{"formula": "Cr2TiVN4", "sg": "Cm", "xc": "PBEsol", "⟨d⟩ from the V site to its 6 NNs [angstrom]": 2.056}
{"formula": "Pt2VTeSe5", "sg": "Cm", "xc": "PBEsol", "⟨d⟩ from the V site to its 6 NNs [angstrom]": 2.527}